Calculated properties

| compound | case | functional | remark | rise of the departing fragment (at 344.74 fs) [Å] | rise of the departing fragment (at 553.18 fs) [Å] | rise of the departing fragment (at 734.17 fs) [Å] | rise of the departing fragment (at 863.11 fs) [Å] | rise of the departing fragment (at 960.09 fs) [Å] |
|---|---|---|---|---|---|---|---|---|
| rearranged form of bare monoclinic HfO2(001), then modified (O replaced by 2 Cl: 5.7 per nm²) | recoil ejection of HfCl from the surface, kick along the outward normal to the group HfCl as a whole, which has 2 Hf-O and 3 Hf-Cl bonds to the surface and whose Hf lies 2.26 Å below the highest atom, 1.06 nm² cell at 0 K, one trajectory after a recoil of 10.42 eV, the departing fragment being the kicked atoms with any ligands that hung on them, less any that have broken away | r²SCAN molecular dynamics | may be off, as the trajectory didn't conserve energy well | 3.51 | 4.00 | 4.51 | 5.01 | 5.51 |